ωB97X-D3(BJ) run on AlF3 + SiH4 → Al(SiH3)F2 + HF (silylation, gas phase) finished: ΔS‡ (298 K, 1 bar, singlet path, vs. separated reactants) = -119.6 J/(mol K), zero-point energy correction to the activation enthalpy from separated reactants (singlet pathway) = -1.1 kJ/mol
r²SCAN run on low-density amorphous structure of InGaZnO4 at 5.24 grams per cubic centimetre, Ga atom (bonded to 4 O; 3.42 Å from the defect) at interstitial H (charge -1; as H on metal; nearest metals In at 1.8 Å, In at 1.9 Å, Zn at 2.6 Å, Ga at 2.8 Å and In at 3.4 Å) (remark: such values missed their lab check; a learned potential made the glass; usually not the lowest form at this charge; includes a lasting rearrangement of the glass) finished: gallium-71 quadrupolar coupling C_Q = 13.2 MHz, electric field gradient asymmetry parameter = 0.34
ωB97X-D3(BJ) run on gaseous Al(C5Me5)Me, name: methyl(pentamethylcyclopentadienyl)aluminium finished: Hirshfeld charge on Al = 0.25 e, Hirshfeld charge on the pentamethylcyclopentadienyl ligand = -0.04 e, Hirshfeld charge on the CH₃ ligand = -0.21 e, integrated spin density on the Al atom (Hirshfeld partitioning) = 0.66, Hirshfeld spin population on the pentamethylcyclopentadienyl ligand = 0.17, Hirshfeld-partitioned spin population of the methyl fragment = 0.17
HSE06 (partly with r2SCAN force constants) + T-matrix and Boltzmann transport run on cubic indium phosphide (F-43m, No. 216), substitutional silicon on the indium site (SiIn), defect charge +1, carrier-phonon scattering not included (remark: the same calculation in r2SCAN missed its lab check on dopants that give free carriers; the defect's scattering is probably a little low) finished: lattice thermal conductivity (LTC) with 1 × 10^17 defects/cm^3 at T = 300 K = 71.6 W m⁻¹ K⁻¹, κ_lat(300 K) at a defect concentration of 1×10¹⁸ cm⁻³ = 70.2 W m⁻¹ K⁻¹, lattice thermal conductivity κ_l (300 K, 1e19 defects/cm³) = 60.9 W m⁻¹ K⁻¹, k_ph (300 K, defect conc. 1e20 cm⁻³) = 33.8 W m⁻¹ K⁻¹, lattice thermal conductivity at 300 K for a defect concentration of 1 × 10²¹ cm⁻³ = 13.6 W m⁻¹ K⁻¹